Simulation summary

An In atom (bonded to 5 O; 3.64 Å from the defect) at an O vacancy holding two H (charge +2; as one H on metal and a hydroxyl; the missing O was bonded to 1 In, 1 Ga and 1 Zn; nearest metals Ga at 1.6 Å, Zn at 2.0 Å, Zn at 3.0 Å, In at 3.0 Å and In at 3.6 Å) in amorphous InGaZnO4 of low density (5.24 g/cm³) was studied in LAK on r²SCAN geometries (remark: such values missed their lab check, which had only other elements; a learned potential made the glass), where its ¹¹⁵In NQCC (C_Q) equals 247 MHz. Aniline adsorbed on (101)-oriented α-cristobalite SiO2 with single ≡Si–OH groups at a surface concentration of 4.9 nm⁻² (in-plane cell area 1.63 nm², pressure of the gas 10 Pa) was studied in transition-state theory on rev-vdW-DF2//r²SCAN+rVV10 (remark: not checked against measurements), where its log10 of the equilibrium site occupancy (fraction of sites) by the intact molecule at 250 °C, neglecting reactions equals -6.6. Within HSE06 ΔSCF on r²SCAN+rVV10 geometries, a surface Hf atom (bonded to 6 O, and to Cl of the adsorbate; 3.1 Å below the adsorbate-free surface's top heavy atom) beside intact adsorbed SiCl4 on amorphous HfO2 with 6.7 OH groups/nm² (θ = 0.84 nm⁻²) (remark: its lab check passed, but had no case like this; one small patch, and a learned potential made the glass; at best metastable, as a reacted form is lower; less sure for a transition metal in a compound) is found to have a Hf 4f7/2 binding energy shift relative to the substrate peak of 0.60 eV. Within transition-state theory on rev-vdW-DF2//r²SCAN+rVV10, the reaction [C6H13S]* + Hf(NMe2)4 → NMe2* + [C6H13S]Hf(NMe2)3 (Hf(NMe2)4 = tetrakis(dimethylamido)hafnium) at a full inhibitor layer of hexanethiol (bound by HexSH → C6H13S* + ½ H2; 5.7 per nm²), less one molecule per cell, on clean (0001) surface of ruthenium (in-plane cell area 1.57 nm², pressure of the gas 10 Pa) (remark: not checked against measurements; from a constrained structure, not a true saddle; the final products' energy is unknown; with estimated vibrations) is found to have a log10 of net reaction events per site per second at 150 °C, disregarding competing reactions of -60.7, a log10 of net reaction events per site per second at 250 °C, disregarding competing reactions of -50.4 and a log10 of net reaction events per site per second at 350 °C, disregarding competing reactions of -43.3. gaseous GaMe(tBu) (name: (tert-butyl)(methyl)gallium) was studied in ωB97M-V//ωB97X-D3(BJ), where its gallium 4p content of the orbital vacated by vertical electron removal equals 42 %, its carbon 2p content of the orbital vacated by vertical electron removal equals 22 %, its gallium 4s content of the orbital vacated by vertical electron removal equals 20 %, its hydrogen 1s content of the orbital vacated by vertical electron removal equals 6 %, its hole-orbital weight outside the occupied free-atom shells (vertical ionization) equals 7 % and its RMS radius of the vertically ionized orbital equals 2.0 Å.